Computed values

Mn at the Σ3 (112)[1-10] symmetric tilt grain boundary (coherent twin) in bcc Mo, substituting for Mo, 1.37 solute atoms per nm²
functional: r2SCAN + Landauer transport
remark: this method missed its lab check on pure metals' clean boundaries; the functionals differ widely on the added resistance; what a magnetic solute adds depends strongly on the functional; the functionals differ on the solute's moment; may not be converged
specific resistance of the spin-up channel: 1.43 fΩ m²
RA_↓: 1.42 fΩ m²